First-principles data

- the gas-phase dissociative electron attachment e⁻ + RhH(PF3) → RhH⁻ + PF3: r2SCAN-D4//ωB97X-D3(BJ) (remark: not checked against measurements) thermochemical threshold Eth(0 K) 1.35 eV
- gas-phase DEA reaction SeHF + e⁻ → SeF + H⁻: ωB97M-V//ωB97X-D3(BJ) (remark: not checked against measurements) thermochemical threshold Eth(0 K) 2.26 eV
- gas-phase dissociative electron attachment e⁻ + AlMe(NEt2) → AlMe + NEt2⁻: CCSD(T)//ωB97X-D3(BJ) (remark: not checked against measurements) thermochemical threshold Eth(0 K) 1.63 eV
- gas-phase dissociative ionization e⁻ + WF5(OEt) → WF4(OEt)⁺ + F + 2 e⁻: r2SCAN-D4//ωB97X-D3(BJ) (remark: not checked against measurements) thermochemical threshold Eth(0 K) 12.77 eV
- the gas-phase dissociative electron attachment e⁻ + SnCpMe3 → SnMe3⁻ + Cp: ωB97M-V//ωB97X-D3(BJ) (remark: not checked against measurements) thermochemical threshold Eth(0 K) 0.88 eV
- gas-phase DEA reaction CoH2Cl + e⁻ → CoHCl⁻ + H: r2SCAN-D4//ωB97X-D3(BJ) (remark: not checked against measurements; a ground state's spin is unsure; a species has a lower, rearranged form) thermochemical threshold Eth(0 K) -1.06 eV
- gas-phase DEA reaction NFBr + e⁻ → NF⁻ + Br: r2SCAN-D4//ωB97X-D3(BJ) (remark: not checked against measurements) thermochemical threshold Eth(0 K) 1.53 eV
- gas-phase DEA reaction BH(OH)2 + e⁻ → B(OH)2 + H⁻: ωB97M-V//ωB97X-D3(BJ) (remark: not checked against measurements) thermochemical threshold Eth(0 K) 3.79 eV
- gas-phase DEA reaction CrOF4 + e⁻ → CrOF3 + F⁻: ωB97M-V//ωB97X-D3(BJ) (remark: not checked against measurements; the double hybrid and the other functionals disagree) thermochemical threshold Eth(0 K) -1.98 eV
- gas-phase dissociative ionization e⁻ + CH2=CMeCOOMe → CH3C(CH2)CO⁺ + OCH3 + 2 e⁻, parent molecule: methyl methacrylate: CCSD(T)//ωB97X-D3(BJ) thermochemical threshold Eth(0 K) 10.94 eV
- the gas-phase dissociative electron attachment e⁻ + IrH2F → IrH2 + F⁻: ωB97M-V//ωB97X-D3(BJ) (remark: not checked against measurements) thermochemical threshold Eth(0 K) 0.73 eV
- the gas-phase dissociative ionization e⁻ + GeF4(SMe2) → GeF3(SMe2) + F⁺ + 2 e⁻: PBE0-D3(BJ)//ωB97X-D3(BJ) (remark: not checked against measurements) thermochemical threshold Eth(0 K) 22.28 eV
- the gas-phase dissociative ionization e⁻ + AlEtCl2 → AlEtCl⁺ + Cl + 2 e⁻: B2GP-PLYP-D3(BJ)//ωB97X-D3(BJ) (remark: not checked against measurements) thermochemical threshold Eth(0 K) 11.85 eV
- dissociative ionization of gas-phase WO3 by electron impact to give WO2⁺ + O + 2e⁻: B2GP-PLYP-D3(BJ)//ωB97X-D3(BJ) (remark: not checked against measurements) thermochemical threshold Eth(0 K) 14.93 eV
- gas-phase EI fragmentation Se(SH) + e⁻ → [SH]⁺ + Se + 2e⁻: PBE0-D3(BJ)//ωB97X-D3(BJ) (remark: not checked against measurements) thermochemical threshold Eth(0 K) 13.19 eV
- gas-phase dissociative electron attachment e⁻ + InMe2(NMe2) → InMe2⁻ + NMe2: ωB97M-V//ωB97X-D3(BJ) (remark: not checked against measurements) thermochemical threshold Eth(0 K) 1.46 eV